Calculated properties

transition-state theory on r2SCAN+rVV10 gives the reaction Ru(C6H6)(chd) → C12H13Ru* + H* (by C-H scission; Ru(C6H6)(chd) = (benzene)(1,3-cyclohexadiene)ruthenium) at a full inhibitor layer of butanethiol (bound by BuSH → C4H9S* + ½ H2; 6.1 per nm²), less one molecule per cell, on clean (111) surface of copper (1.48 nm² cell, gas at 10 Pa) (remark: not checked against measurements; with estimated vibrations) an Arrhenius activation energy E<sub>a</sub> with the adsorbed state as initial state, T = 250 °C of 2.47 eV, a lg(A/s⁻¹) for the forward reaction of the adsorbed reactant, T = 250 °C of 13.5, a log k (base 10, k in s⁻¹) for the surface reaction from the adsorbed state at 250 °C of -10.3, a log10 of the reverse rate constant in s⁻¹ at 250 °C of 9.6 and a log10 of the reaction probability per surface collision at 250 °C of -23.4. transition-state theory on rev-vdW-DF2//r2SCAN+rVV10 gives the reaction [C4H10N]* + Mo(CO)6 → [C4H10N]Mo(CO)5* + CO at a full inhibitor layer of butylamine (bound by BuNH2 → C4H10N* + ½ H2; 5.6 per nm²) on bare TiN(100) (1.78 nm² cell, gas at 10 Pa) (remark: not checked against measurements; from a constrained structure, not a true saddle; its electronic state is in doubt; with estimated vibrations) an Arrhenius activation energy E<sub>a</sub> with the adsorbed state as initial state, T = 250 °C of 4.06 eV and a log k (base 10, k in s⁻¹) for the surface reaction from the adsorbed state at 250 °C of -28.5. transition-state theory on r2SCAN+rVV10 predicts that the reaction RuCp2 → Ru(C5H5)* + C5H5* (RuCp2 = bis(cyclopentadienyl)ruthenium) on disordered RuO2 layer on Ru(0001), with 3.8 OH per nm² (a model of ruthenium's native oxide) (1.57 nm² cell, gas at 10 Pa) (remark: this method missed its lab check on sticking probabilities; a lower path may exist; a structure isn't fully relaxed; one patch of a glass that a learned potential made; the saddle may be that of another motion) has an Arrhenius activation energy E<sub>a</sub> with the adsorbed state as initial state, T = 250 °C of 1.53 eV, a lg(A/s⁻¹) for the forward reaction of the adsorbed reactant, T = 250 °C of 13.7, a log k (base 10, k in s⁻¹) for the surface reaction from the adsorbed state at 250 °C of -1.0, a log10 of the reverse rate constant in s⁻¹ at 250 °C of 2.7 and a log10(r<sub>fwd</sub> / s⁻¹) per site at 250 °C, reverse reaction neglected of -3.9. transition-state theory on ωB97M-V//r2SCAN+rVV10 gives the reaction O-H* + Mo(PhEt)2 → O-Mo(PhEt)(PhEt·H)* (Mo(PhEt)2 = bis(ethylbenzene)molybdenum) on β-phase Si<sub>3</sub>N<sub>4</sub>(0001) covered by 6.0 OH and 6.0 NH per nm² (1.50 nm² cell, gas at 10 Pa) (remark: r2SCAN+rVV10 missed its lab check on sticking probabilities; a lower path may exist; the slab has a lower form) an Arrhenius activation energy E<sub>a</sub> with the adsorbed state as initial state, T = 250 °C of 1.65 eV, a log k (base 10, k in s⁻¹) for the surface reaction from the adsorbed state at 250 °C of -3.1, a log10 of the reverse rate constant in s⁻¹ at 250 °C of 4.0 and a log10(r<sub>fwd</sub> / s⁻¹) per site at 250 °C, reverse reaction neglected of -8.4. transition-state theory on r2SCAN+rVV10 predicts that the reaction Co(C5H5)* + H2 → CoH* + CpH on a-SiO<sub>2</sub> at 4.1 OH nm⁻² with surface-bound O-Co(C<sub>5</sub>H<sub>5</sub>)* from the CoCp2 + O-H* ligand-exchange step with cyclopentadiene elimination (1.45 nm² cell, gas at 10 Pa) (remark: not checked against measurements; a spin crossing wasn't calculated; one patch of a glass that a learned potential made; the precursor's own reaction is doubtful; the slab has a lower form) has an Arrhenius activation energy E<sub>a</sub> with the adsorbed state as initial state, T = 250 °C of 0.74 eV, a lg(A/s⁻¹) for the forward reaction of the adsorbed reactant, T = 250 °C of 12.1, a log k (base 10, k in s⁻¹) for the surface reaction from the adsorbed state at 250 °C of 5.0, a log10 of the reverse rate constant in s⁻¹ at 250 °C of 11.8 and a log10(r<sub>fwd</sub> / s⁻¹) per site at 250 °C, reverse reaction neglected of -1.7. transition-state theory on rev-vdW-DF2//r2SCAN+rVV10 predicts that the reaction [C6H5N]H* + Al(iBu)3 → [C6H5N]Al(iBu)2* + isobutane (Al(iBu)3 = triisobutylaluminium) at a full inhibitor layer of aniline (bound by aniline → C6H6N* + ½ H2; 2.6 per nm²) on clean (110) surface of molybdenum (1.54 nm² cell, gas at 10 Pa) (remark: not checked against measurements; with estimated vibrations) has an Arrhenius activation energy E<sub>a</sub> with the adsorbed state as initial state, T = 250 °C of 0.92 eV, a log k (base 10, k in s⁻¹) for the surface reaction from the adsorbed state at 250 °C of 3.0, a log10 of the reverse rate constant in s⁻¹ at 250 °C of -3.7, an E<sub>a</sub> for desorption of the gaseous product (Arrhenius, 250 °C) of 0.49 eV, a lg(k<sub>des</sub>/s⁻¹) for gaseous product desorption, T = 250 °C of 11.4 and a log10 of the reaction probability per surface collision at 250 °C of -7.9. transition-state theory on r2SCAN+rVV10 gives the reaction MoOF3* + H2 → MoHOF2* + HF on amorphous HfO<sub>2</sub> at 6.7 OH per nm² with surface O-MoOF<sub>3</sub>* formed via O-H* + MoOF<sub>4</sub> → O-MoOF<sub>3</sub>* + HF (1.19 nm² cell, gas at 10 Pa) (remark: not checked against measurements; an unconfirmed saddle; one patch of a glass that a learned potential made; the precursor's own reaction is doubtful; with estimated vibrations) an Arrhenius activation energy E<sub>a</sub> with the adsorbed state as initial state, T = 250 °C of 1.13 eV, a lg(A/s⁻¹) for the forward reaction of the adsorbed reactant, T = 250 °C of 12.0, a log k (base 10, k in s⁻¹) for the surface reaction from the adsorbed state at 250 °C of 1.0 and a log10 of the reaction probability per surface collision at 250 °C of -14.4. transition-state theory on r2SCAN+rVV10 gives the reaction Mo(cht)(CO)3 → Mo(cht)(CO)2* + CO* (Mo(cht)(CO)3 = tricarbonyl(cycloheptatriene)molybdenum) at a full inhibitor layer of butanal (bound by butanal → C4H7O* + ½ H2; 4.0 per nm²) on clean (110) surface of tungsten (1.48 nm² cell, gas at 10 Pa) (remark: not checked against measurements; from a constrained structure, not a true saddle; the inhibitors move aside, over an unknown barrier; with estimated vibrations) an Arrhenius activation energy E<sub>a</sub> with the adsorbed state as initial state, T = 250 °C of 1.48 eV, a lg(A/s⁻¹) for the forward reaction of the adsorbed reactant, T = 250 °C of 9.7, a log k (base 10, k in s⁻¹) for the surface reaction from the adsorbed state at 250 °C of -4.5, a log10 of the reverse rate constant in s⁻¹ at 250 °C of -0.9 and a log10(r<sub>fwd</sub> / s⁻¹) per site at 250 °C, reverse reaction neglected of -13.9. transition-state theory on HSE06-D3(BJ)//r2SCAN+rVV10 gives the reaction N-H* + MoCl5 → N-MoCl4* + HCl on Si(100)-(2×1), with one NH2 and one H on each dimer, and every NH2 on the same side of the row (1.18 nm² cell, gas at 10 Pa) (remark: r2SCAN+rVV10 missed its lab check on sticking probabilities; a higher saddle may lie on the way; includes a rearrangement of the surface; the adsorbed molecule has a nearly broken bond; the saddle covers only part of the step; the saddle may be that of another motion) an Arrhenius activation energy E<sub>a</sub> with the adsorbed state as initial state, T = 250 °C of 1.58 eV and a log k (base 10, k in s⁻¹) for the surface reaction from the adsorbed state at 250 °C of -3.6. transition-state theory on r2SCAN+rVV10 gives the reaction [C2H3O2]* + Ru(acac)2(CO)2 → [C2H3O2]Ru(acac)2(CO)* + CO (Ru(acac)2(CO)2 = bis(acetylacetonato)dicarbonylruthenium) at a full inhibitor layer of acetic acid (bound by AcOH → C2H3O2* + ½ H2; 7.6 per nm²) on clean (0001) surface of ruthenium (1.57 nm² cell, gas at 10 Pa) (remark: not checked against measurements; a higher saddle may lie on the way; from a constrained structure, not a true saddle; with estimated vibrations) an Arrhenius activation energy E<sub>a</sub> with the adsorbed state as initial state, T = 250 °C of 2.72 eV, a lg(A/s⁻¹) for the forward reaction of the adsorbed reactant, T = 250 °C of 11.4, a log k (base 10, k in s⁻¹) for the surface reaction from the adsorbed state at 250 °C of -14.9, a log10 of the reverse rate constant in s⁻¹ at 250 °C of 1.1 and a log10 of the reaction probability per surface collision at 250 °C of -29.4. transition-state theory on r2SCAN+rVV10 gives the reaction Mo(PhEt)2 → Mo(PhEt)* + PhEt (Mo(PhEt)2 = bis(ethylbenzene)molybdenum) on amorphous MoO3 with 4.1 OH per nm² (a model of molybdenum's native oxide) (1.46 nm² cell, gas at 10 Pa) (remark: this method missed its lab check on sticking probabilities; a lower path may exist; an upper limit; from a constrained structure, not a true saddle; one patch of a glass that a learned potential made; with estimated vibrations) an Arrhenius activation energy E<sub>a</sub> with the adsorbed state as initial state, T = 250 °C of 1.10 eV, a lg(A/s⁻¹) for the forward reaction of the adsorbed reactant, T = 250 °C of 12.6, a log k (base 10, k in s⁻¹) for the surface reaction from the adsorbed state at 250 °C of 2.0 and a log10 of the reaction probability per surface collision at 250 °C of 0.0. transition-state theory on r2SCAN+rVV10 gives the reaction Ru(tmm)(CO)3 → C7H5O3Ru* + H* (by C-H scission; Ru(tmm)(CO)3 = tricarbonyl(trimethylenemethane)ruthenium) at a full inhibitor layer of butylphosphonic acid (bound by BuPO3H2 → PC4H10O3* + ½ H2; 5.4 per nm²), less one molecule per cell, on clean (0001) surface of cobalt (1.47 nm² cell, gas at 10 Pa) (remark: not checked against measurements; an unconfirmed saddle; the inhibitors move aside, over an unknown barrier; the top may be a constrained point on the way into the layer; with estimated vibrations) an Arrhenius activation energy E<sub>a</sub> with the adsorbed state as initial state, T = 250 °C of 2.06 eV, a lg(A/s⁻¹) for the forward reaction of the adsorbed reactant, T = 250 °C of 12.2, a log k (base 10, k in s⁻¹) for the surface reaction from the adsorbed state at 250 °C of -7.7, a log10 of the reverse rate constant in s⁻¹ at 250 °C of 11.2 and a log10 of the reaction probability per surface collision at 250 °C of -21.0. transition-state theory on HSE06-D3(BJ)//r2SCAN+rVV10 gives the reaction MoO(OH)(acac)2* + H2 → MoHO(OH)(acac)* + Hacac on AlN(0001), with NH2 on three in four of the top Al atoms and NH3 on the rest, carrying the product of N-H* + MoO2(acac)2 → N-MoO(OH)(acac)2* (1.00 nm² cell, gas at 10 Pa) (remark: not checked against measurements; an unconfirmed saddle; the adsorbed and transition states count from slightly different forms of the surface; the polar slab has an unscreened field; the precursor's own reaction is doubtful; the saddle covers only part of the step; with estimated vibrations) an Arrhenius activation energy E<sub>a</sub> with the adsorbed state as initial state, T = 250 °C of 0.98 eV and a log k (base 10, k in s⁻¹) for the surface reaction from the adsorbed state at 250 °C of 2.8. transition-state theory on rev-vdW-DF2//r2SCAN+rVV10 gives the reaction O-H* + HfCl4 → O-HfCl3* + HCl at a full inhibitor layer of trimethoxy(propyl)silane (bound by Si(nPr)(OMe)3 + H* → SiC5H13O2* + CH4O; 2.0 per nm²) on amorphous WO3 with 4.1 OH per nm² (a model of tungsten's native oxide) (1.46 nm² cell, gas at 10 Pa) (remark: not checked against measurements; a higher saddle may lie on the way; an unconfirmed saddle; one patch of a glass that a learned potential made; with estimated vibrations) an Arrhenius activation energy E<sub>a</sub> with the adsorbed state as initial state, T = 250 °C of 1.34 eV, a log k (base 10, k in s⁻¹) for the surface reaction from the adsorbed state at 250 °C of 0.2, a log10 of the reverse rate constant in s⁻¹ at 250 °C of 4.5 and a log10 of the reaction probability per surface collision at 250 °C of -11.3. transition-state theory on r2SCAN+rVV10 gives the reaction O-H* + InMe3 → O-InMe2* + CH4 (InMe3 = trimethylindium) at a full inhibitor layer of aniline (bound by aniline + OH* → C6H6N* + H2O; 4.5 per nm²), less one molecule per cell, on amorphous Al<sub>2</sub>O<sub>3</sub> with 7.2 OH/nm² (1.11 nm² cell, gas at 10 Pa) (remark: not checked against measurements; one patch of a glass that a learned potential made; the slab has a lower form; with estimated vibrations) an Arrhenius activation energy E<sub>a</sub> with the adsorbed state as initial state, T = 250 °C of 1.34 eV, a lg(A/s⁻¹) for the forward reaction of the adsorbed reactant, T = 250 °C of 13.2, a log k (base 10, k in s⁻¹) for the surface reaction from the adsorbed state at 250 °C of 0.2, a log10 of the reverse rate constant in s⁻¹ at 250 °C of -3.9 and a log10 of the reaction probability per surface collision at 250 °C of -9.1. transition-state theory on HSE06-D3(BJ)//r2SCAN+rVV10 predicts that the reaction [C6H5N]H* + MoCl5 → [C6H5N]MoCl4* + HCl at a full inhibitor layer of aniline (bound by aniline + OH* → C6H6N* + H2O; 4.9 per nm²) on (0001) facet of wurtzite-type ZnO bearing 5.6 bridging hydroxyl (OH) groups per square nanometer (1.44 nm² cell, gas at 10 Pa) (remark: not checked against measurements; from a constrained structure, not a true saddle; the adsorbed precursor is ionized, so this holds only at about one per cell; the polar slab has an unscreened field; with estimated vibrations) has an Arrhenius activation energy E<sub>a</sub> with the adsorbed state as initial state, T = 400 °C of 4.12 eV and a log k (base 10, k in s⁻¹) for the surface reaction from the adsorbed state at 400 °C of -18.8.